DFT-PBEsol run on Ag3PSe4 (Pmn21, no. 31), (001) plane strained biaxially by -1.5% finished: electron effective mass m* = 0.14 m0